Within DFT (r2SCAN), O incorporated on the N sublattice (O_{N}) (next to 5 Ti and 1 V) in VTi5C3N3 (space group Pm, monoclinic) (1 in every 6 substituted) is found to have an energy of substitution of -2.03 eV. In substituting for Zn (next to 8 Hf, 1 Pt and 5 Zn) in Hf5PtZn4 (space group P4/mmm) (1 in 16) was studied in DFT (r2SCAN), where its energy of substitution equals 0.51 eV. Within optB88-vdW, Te incorporated on the As sublattice (Te_{As}) (site 3 of 3) in Al5BN3As3 (space group P3m1, trigonal) (1 in every 12 substituted) (remark: doubtful: it includes the strain energy of another functional's geometry) is found to have an energy of substitution of 1.40 eV. Ga incorporated on the Si sublattice (Ga_{Si}) in AlFe6Si (space group P4/mmm, tetragonal) (1 in every 4 substituted) was studied in DFT (PBEsol), where its energy of substitution equals 0.68 eV. S incorporated on the Cl sublattice (S_{Cl}) in SnTlCl3 (space group R3c, rhombohedral) (1 in every 18 substituted) was studied in PET-OMat-S (machine-learned potential), where its energy of substitution equals 1.96 eV. Bi incorporated on the Se sublattice (Bi_{Se}) (site 5 of 6) in ordered WSe1.5Te0.5 (space group P1, triclinic) (1 in every 12 substituted) was studied in PET-OMat-S+D3(BJ) (machine-learned potential), where its energy of substitution equals 1.97 eV. Within DFT (PBEsol), Cu incorporated on the W sublattice (Cu_{W}) in WO3 (space group Pm-3m, cubic) (1 in every 8 substituted) (remark: doubtful) is found to have an energy of substitution of 11.80 eV. Within DFT (r2SCAN), O incorporated on the N sublattice (O_{N}) (next to 1 Si) in HfGe4SiN8 (space group R3m, rhombohedral) (1 in every 32 substituted) is found to have an energy of substitution of -1.99 eV. Al incorporated on the Si sublattice (Al_{Si}) (next to 10 Ni) in Ni7CoSi2Ge2 (space group Pm, monoclinic) (1 in every 4 substituted) was studied in rev-vdW-DF2 (remark: doubtful: it includes the strain energy of another functional's geometry), where its energy of substitution equals -0.11 eV. Within PET-MAD-S 1.6 (machine-learned potential), Pb incorporated on the Al sublattice (Pb_{Al}) (next to 8 Al and 4 Ta) in Al5Ta4 (space group I4/mmm, tetragonal) (1 in every 15 substituted) is found to have an energy of substitution of 2.42 eV. Within DFT (r2SCAN), W incorporated on the Nb sublattice (W_{Nb}) in VNbSb4 (space group Cm, monoclinic) (1 in every 6 substituted) is found to have an energy of substitution of 1.61 eV. Within DFT (r2SCAN), S incorporated on the O sublattice (S_{O}) (site 5 of 6) in monoclinic Nb2SrO6 (1 in every 24 substituted) is found to have an energy of substitution of 4.00 eV. Within DFT (r2SCAN), Si incorporated on the vanadium sublattice (Si_{V}) in CsCl-type RuV (1 in every 16 substituted) is found to have an energy of substitution of -1.74 eV. Mo substituting for Zr (next to 3 Si and 4 Zn) in Zr2ZnSi (space group C2) (1 in 14) was studied in r2SCAN+rVV10, where its energy of substitution equals 1.50 eV. Ni incorporated on the Fe sublattice (Ni_{Fe}) in CuAl2-type FeGe2 (1 in every 8 substituted) was studied in DFT (LDA) (remark: doubtful: it includes the strain energy of another functional's geometry), where its energy of substitution equals -0.12 eV. Lu substituting for La in LaInOSe2 (space group Aem2) (1 in 8) was studied in rev-vdW-DF2 (remark: doubtful: it includes the strain energy of another functional's geometry), where its energy of substitution equals 0.47 eV. Within r2SCAN+rVV10, Bi incorporated on the La sublattice (Bi_{La}) in SnLa2I2 (space group R-3m, rhombohedral) (1 in every 14 substituted) is found to have an energy of substitution of 2.18 eV. Bi incorporated on the Te sublattice (Bi_{Te}) (site 4 of 4) in SnPb4STe4 (space group Cm, monoclinic) (1 in every 12 substituted) was studied in rVV10, where its energy of substitution equals 1.41 eV. Bi incorporated on the Se sublattice (Bi_{Se}) (site 3 of 7) in W2Ta2SSe7 (space group P3m1, trigonal) (1 in every 21 substituted) was studied in rVV10, where its energy of substitution equals 2.28 eV. Within hybrid DFT (HSE06), Nb incorporated on the Hf sublattice (Nb_{Hf}) (site 2 of 2) in WZr2Hf2C5 (space group R3m, rhombohedral) (1 in every 6 substituted) (remark: doubtful: the cells may differ in a second way, such as a distortion that only some of them made, so their differences needn't come from the stated change) is found to have an energy of substitution of 0.34 eV. Within WC, Zr substituting for Sc (next to 10 In and 2 Sc) in Sc3In7 (space group P-1) (1 in 9) (remark: doubtful: it includes the strain energy of another functional's geometry) is found to have an energy of substitution of 0.23 eV. Br incorporated on the Cl sublattice (Br_{Cl}) in a sheet of GaTaOCl4 (1 in every 16 substituted) was studied in DFT (LDA) (remark: doubtful: it includes the strain energy of another functional's geometry), where its energy of substitution equals 0.32 eV. Cd incorporated on the Ga sublattice (Cd_{Ga}) in Sn2GaAu2 (space group Cmc2_1, orthorhombic) (1 in every 6 substituted) was studied in hybrid DFT (HSE06), where its energy of substitution equals 0.40 eV. Within MACE-MPA-0 (machine-learned potential), Sn substituting for Ti in Ti2Ag (space group I4/mmm) (1 in 18) is found to have an energy of substitution of -0.11 eV.